{"compound": "hydroxylated monoclinic ZrO2(-111) at a bridging-OH density of 4.5 nm⁻²", "system": "ordered monolayer of the silanetriol C6H8O3Si (O-H* + R-Si(OH)3 → O-Si(OH)2R* + H2O, R = phenyl)", "method": "BEEF-vdW on rev-vdW-DF2 geometries", "remark": "this kind of calculation missed its lab check; the silanes aren't cross-linked; at one density or more, includes a rearrangement of the surface; at one density or more, protons moved, so the layer isn't quite the equation's product", "preferred areal density based on per-molecule energy (2.25 versus 4.51) [molecules/nm²]": 2.25}